Computed values

r2SCAN run on Ru [P63/mmc], ordered alloy with Ag on 1 of 16 Ru sites, neutral Ru15Ag cell of symmetry P-6m2, in tension along [0001], other stresses relaxed (remark: run without spin, though a magnetic state lies lower at the highest stress) finished: transverse strain (perpendicular to the load and to [2-1-10], at 1% tensile strain) = -0.2 %, transverse strain (perpendicular to the load and to [2-1-10], at 2.5% tensile strain) = -0.6 %, transverse strain (perpendicular to the load and to [2-1-10], at 5% tensile strain) = -1.0 %, transverse strain (perpendicular to the load and to [2-1-10], at 7.5% tensile strain) = -1.5 %, transverse strain (perpendicular to the load and to [2-1-10], at 8.8% tensile strain) = -1.7 %, transverse strain (perpendicular to the load and to [2-1-10], at 10% tensile strain) = -1.9 %
HSE06 ΔSCF on r2SCAN geometries run on zinc blende indium phosphide, complex formed by a phosphorus antisite on the indium site and a phosphorus antisite on the indium site, charge +2, atom: P with 4 P at 2.22 to 2.67 Å, part of the defect (remark: such values missed their lab check, which had only other elements; one k-point can split like atoms by about 0.3 eV) finished: core-level P 2p binding-energy shift (relative to the perfect crystal) = 2.35 eV
r2SCAN+rVV10 on rev-vdW-DF2 geometries run on bare (001)-oriented monoclinic ZrO2 surface, ordered monolayer of the phosphonic acid C6H7O3P (R-PO(OH)2 → RPO3H* + H*, R = phenyl, H* on a surface anion), packing density 3.73 molecules/nm², 1 per supercell (remark: not checked against measurements; the surface may rebuild to a lower form; includes a rearrangement of the surface) finished: reaction energy per molecule (from the uncoated surface and the gas, negative if favourable) = -3.87 eV
r2SCAN+rVV10 run on w-Al0.67Sc0.33N(0001) capacitor (Mo(110) electrodes, shorted, V = 0), 8 cation planes thick, ordered alloy with zigzag chains of the rarer cation, bcc Mo strained to fit the film, abrupt single-domain model, with Al in place of the metal of the electrode's first plane at its top interface, polarized away from the top interface, planes counted from the interface that the polarization points away from (remark: not checked against measurements; an electrode reconstructed) finished: mean cation Bader charge in cation plane 7 = 2.22 e, mean cation Bader charge in cation plane 8 = 2.03 e
TASK on r2SCAN geometries run on Ge-doped InGaZnO4 (R3m, 11.1% of Zn sites substituted, 1.4×10²¹ cm⁻³), crystal with separate Ga and Zn layers, neutral dopants in a periodic supercell, undoped r2SCAN lattice parameters, C_s site symmetry, without SOC (remark: not checked against measurements) finished: number of free electrons per dopant = 2
G0W0@ωB97X-D3(BJ)//ωB97X-D3(BJ) run on gaseous POBr, name: bromooxophosphorus (remark: not checked against measurements) finished: binding energy of occupied level 6 (counted from the highest, with levels of like energy grouped) = 25.0 eV, binding energy of occupied level 7 (counted from the highest, with levels of like energy grouped) = 31.6 eV
r2SCAN + T-matrix and Boltzmann transport run on zinc blende gallium arsenide [F-43m], interstitial gold, defect charge +1, carrier-phonon scattering not included (remark: this method missed its lab check on dopants that give free carriers; the defect's scattering is probably a little low) finished: threshold defect concentration (lowering the lattice thermal conductivity at 300 K by 10%) = 2.7e+18 cm⁻³, threshold defect concentration (lowering the lattice thermal conductivity at 300 K by 50%) = 5.6e+19 cm⁻³
r2SCAN+rVV10//rev-vdW-DF2 run on H–I bond cleavage in HI* on Si-terminated NbSi2(10-12) precovered to 7.8 F per nm², supercell area of 1.53 nm² (remark: the same calculation in rev-vdW-DF2 missed its lab check on clean surfaces' barriers; the surface itself rearranges; the layer rearranges into a lower form than its reference; the layer has a lower arrangement that the search missed; the barrier may be too high, as the path starts above the reactants' lowest state; counts from the reactant's rearranged layer; the top may be too high, as its layer is in a higher form than the reactant's) finished: activation barrier from the adsorbed reactant = 0.91 eV
harmonic transition-state theory on RPBE//rev-vdW-DF2 run on the reaction Al(CH3)3F* → Al(CH3)3* + F* on Pt(111) (remark: a bond is so stretched that an adsorbate may be little more than its pieces; a lower minimum than the products' lies just after the saddle) finished: log10 of the backward rate constant in s⁻¹ (300 °C, per site at unit coverages) = 10.9
RPBE run on isolated Cu(ads) at step B (triangular microfacet) of Ni(111) (remark: the same calculation in r2SCAN+rVV10 missed its lab check on barriers) finished: hopping barrier on the upper terrace = 0.066 eV, hopping barrier along the step's foot = 0.319 eV, barrier for descending the step by a hop, from its upper edge = 0.506 eV, Ehrlich-Schwoebel barrier by a hop (descent saddle less terrace saddle) = 0.444 eV, barrier for descending the step by exchange, from its upper edge = 0.406 eV, Ehrlich-Schwoebel barrier by exchange (descent saddle less terrace saddle) = 0.344 eV
r2SCAN+rVV10 run on hydroxylated (0001) surface of hexagonal La2O3 with 10.0 OH groups per nm², Cl atom (bonded to Hf; accepting an H bond from O) of intact adsorbed HfCl4, adsorption density 0.83 nm⁻² (remark: one of several forms of this termination; the surface is metastable, as it has a lower form; a bond of the surface opens) finished: bond length Cl-Hf = 2.43 Å, hydrogen-bond length from H to its acceptor (accepted from O) = 2.18 Å, height above the adsorbate-free surface's top heavy atom = 2.4 Å
TASK run on O_N substitutional defect near the Al2O3/GaN(0001) interface, 0.9 Å deep in GaN, interface 1, Ga-face (0001) GaN/Al2O3 (remark: one site in one model; one charge is only metastable; the same calculation in HSE06 missed its lab check) finished: transition level above valence band of GaN (+1/0) = 3.60 eV